Computed values

According to r2SCAN+D3(BJ), Si_N (next to 3 In and 3 Sc) in monoclinic ordered Sc0.5In0.5N (#15) (on 1 of 16 sublattice sites) (remark: doubtful) has a net spin magnetisation per cell of 0.313 Bohr magnetons and a max. atomic spin moment ms of 0.082 Bohr magnetons.
At the PBEsol+SOC level, Ir substituting for Si in alpha-quartz SiO2 (P3221) (1 in 9) shows a net spin magnetisation per cell of 1.044 Bohr magnetons, a max. atomic spin moment ms of 0.630 Bohr magnetons and a maximum magnitude of the site-projected orbital moment of 0.443 Bohr magnetons.
At the AM05 level, Ru_Ga in hexagonal InGaO3 (#194) (on 1 of 6 sublattice sites) shows a net spin magnetisation per cell of 3.063 Bohr magnetons and a max. atomic spin moment ms of 2.191 Bohr magnetons.
According to r2SCAN meta-GGA, V substituting for Ti in ZnTiN2 (Pna21) (1 in 8) has a net spin magnetisation per cell of 1 Bohr magnetons and a max. atomic spin moment ms of 0.748 Bohr magnetons.
At the PBEsol+D3(BJ) level, neutral V_P (site 1 of 4) in orthorhombic ordered AlP0.75As0.25 (#38) (simulation box of 32 atoms) (remark: doubtful: the moment doesn't fit the electron count, so bands are partly filled on this k-mesh) shows a net spin magnetisation per cell of 0.539 Bohr magnetons and a max. atomic spin moment ms of 0.046 Bohr magnetons.
At the DFT (PBEsol) level, Ta_Os in double perovskite Ca2FeOsO6 (on 1 of 4 sublattice sites) (remark: doubtful) shows a net spin magnetisation per cell of 11 Bohr magnetons and a max. atomic spin moment ms of 3.671 Bohr magnetons.
According to vdW-DF-cx, P substituting for S (site 5 of 6) in Cd2ZnS3 (Cm) (1 in 18) (remark: doubtful) has a net spin magnetisation per cell of 0.493 Bohr magnetons and a max. atomic spin moment ms of 0.200 Bohr magnetons.
At the DD-PBE0 level, Ag substituting for Sr in SrSnO3 (R-3c) (25% Ag) shows a net spin magnetisation per cell of 1 Bohr magnetons.